Calculated properties

| crystal | case | method | remark | dissolution energy of N from NH3 with formation of H2O [eV per N] |
|---|---|---|---|---|
| freestanding (101)-oriented tetragonal ZrO2 (P42/nmc) thin film with a thickness of 6 cation layers | indexed on a 3.6 × 3.6 × 5.2 Å cell, with 2 H2O taken up on each face, doped with 2 N for O and 1 O vacancy per 45 Å² cell, dopants in the outermost cation layer | LDA on r2SCAN+rVV10 geometries | not checked against measurements | 1.244 |